{"formula": "BaI2O6", "sg": "#15", "case": "substitutional Cl impurity at the O site (ClO) (site 3 of 3), 1 in 24", "xc": "DFT-PBEsol", "remark": "doubtful", "substitution energy [eV]": 1.98}
{"formula": "TiAuIn2", "sg": "#123", "case": "substitutional Al impurity at the In site (AlIn), 1 in 16", "xc": "DFT-HSE06", "substitution energy [eV]": -0.36}
{"formula": "Fr2KFeF6", "sg": "#225", "case": "substitutional Ca impurity at the K site (CaK), 1 in 4", "xc": "DFT-PBEsol", "substitution energy [eV]": -2.41}
{"formula": "Bi3S4", "sg": "#166", "case": "substitutional P impurity at the S site (PS) (3-fold site), 1 in 16", "xc": "HSE06+D3(BJ)", "substitution energy [eV]": 0.61}
{"formula": "Pt2CuAl", "sg": "P4/mmm", "case": "Na substituting for Al, 1 in 8", "xc": "DFT-PBEsol", "substitution energy [eV]": 2.64}
{"formula": "MgV2O4", "sg": "#141", "case": "substitutional In impurity at the Mg site (In_Mg), 1 in 4", "xc": "BEEF-vdW", "remark": "not the ground state; doubtful: it includes the strain energy of another functional's geometry", "substitution energy [eV]": 4.01}
{"formula": "CrB-type yttrium monosilicide", "case": "substitutional Zr impurity at the Y site (ZrY), 1 in 16", "xc": "PET-MAD-S 1.6 (machine-learned potential)", "substitution energy [eV]": 0.29}
{"formula": "Cd2HgS3", "sg": "#8", "case": "substitutional Se impurity at the S site (SeS) (site 2 of 6), 1 in 18", "xc": "DFT-PBEsol", "substitution energy [eV]": 0.15}
{"formula": "CoNi2Zn", "sg": "I4/mmm", "case": "Pt substituting for Co, 1 in 8", "xc": "N12", "remark": "doubtful: it includes the strain energy of another functional's geometry", "substitution energy [eV]": -0.59}
{"formula": "BaPd2Al3", "sg": "Cmcm", "case": "Au substituting for Pd, 1 in 8", "xc": "DFT-r2SCAN", "substitution energy [eV]": 0.51}
{"formula": "ScZr2As", "sg": "#63", "case": "substitutional P impurity at the As site (PAs), 1 in 6", "xc": "DFT-PBEsol", "substitution energy [eV]": -0.45}
{"formula": "NbRh", "sg": "P4/mmm", "case": "Na substituting for Rh, 1 in 16", "xc": "MACE-MPA-0 (machine-learned potential)", "substitution energy [eV]": 3.75}